Calculations on NbHf₂N₂ (R3m, No. 160) with GGA-PBEsol yield an intrinsic resistivity at 300 K of 72.2 μΩ·cm.

Calculations on Si₃P₄ (P31c, No. 159) with r²SCAN yield a volume of 20.5 A^3/atom.

Calculations on Hg5SSeTe3 (R3m) with Stillinger-Weber (force field) yield a volume of 30.6 A^3/atom.

Calculations on GaCuTi₄N₂ (P6̄m2, No. 187) with GGA-PBEsol yield a density of states N(E) averaged over approximately EF ± 0.2 eV of 0.601 states/eV per atom, an elastic stiffness constant C11 of 309.0 GPa, an elastic stiffness constant C12 of 95.11 GPa, an elastic stiffness constant C13 of 109.1 GPa, an elastic stiffness constant C33 of 285.9 GPa and an elastic stiffness constant C44 of 35.99 GPa.

Calculations on hexagonal MoP (-1% equibiaxial strain in (112̄0)) with r²SCAN yield a density of states N(E) averaged over approximately EF ± 0.2 eV of 0.378 states/eV per atom, an average Fermi velocity of 6.327 10⁵ m/s, a free-carrier plasma energy averaged over all directions of 5.525 eV, an orientationally averaged ρλ figure of merit of 11.32 10⁻¹⁶ Ω m², a strain-induced change in total energy of 4.365 meV per atom and a mean biaxial stress (tension positive) of -4.924 GPa.

Calculations on CdZn3W4O16 (P2) (on the lattice of MgZn3W4O16) with r²SCAN yield a mean nearest-neighbour (NN) spacing of 1.863 angstrom and a mean distance between the cadmium site and the 6 closest atoms of 2.199 angstrom.

Calculations on GaSc₄YN₆ (P3̄m1, No. 164) with SCAN yield a theoretical VBM–CBM gap of 0.65 eV.

With PET-OMAD-S (machine-learned potential), we obtain for AlKSe₂ (I4̄2d, No. 122) a ΔHf of -1.07 eV atom⁻¹.